Calculations on a Cu₂CdSiTe₂S₂(1 0 0) slab [#5] (half a layer of Cu termination above Te, from the bulk band edges) with DFT-HSE06 yield an E_vac − E_VBM of 5.08 eV. Calculations on the (110) surface of C10H12MnN2O6 [C2/c] (ending in H (out of NH2) over H (out of CH), H (out of OH), C (out of C2H), C, H, H, CH (out of C2H), O (out of OH), C (out of CH), NH (out of NH2) and CO, from the bulk band edges) with r2SCAN+rVV10 yield an E_vac − E_VBM of 4.13 eV. With DFT-r2SCAN, we obtain for a stannite copper manganese tin selenide(1 0 3) slab [#121] (half a layer of Mn termination above Se, from the bulk band edges) an E_vac − E_VBM of 5.30 eV. Calculations on a Hf₃Sn₂S₈(1 0 0) slab [#12] (Sn termination above 4 S, from the bulk band edges) with DFT-HSE06 yield an E_vac − E_VBM of 5.21 eV. With DFT-r2SCAN, we obtain for a ZnTaO₃(1 0 2) slab [#2] (O termination above O and Zn, from the bulk band edges) an E_vac − E_VBM of 5.83 eV. With DFT-HSE06, we obtain for a Zn₃Sn₂O₇(1 0 0) slab [#36] (ZnO termination above O, from the bulk band edges) an E_vac − E_VBM of 7.46 eV. Calculations on the (20-1) surface of TeSe5 [C2] (ending in half a plane of Se over Se and Se, from the bulk band edges) with DFT-HSE06 yield an E_vac − E_VBM of 5.40 eV. Calculations on a silver tellurate(1 0 -2) slab [#15] (O termination above O, O and 2 O, from the bulk band edges) with DFT-r2SCAN yield an E_vac − E_VBM of 6.58 eV.